Compound; Symmetry; Functional; Remark; Energy relative to the composition-weighted average of In3AlO6 and Ga3AlO6 in their R3 forms [meV per atom]
InGa2AlO6; R3, no. 146; TPSS; doubtful: it includes the strain energy of another functional's geometry; 17.99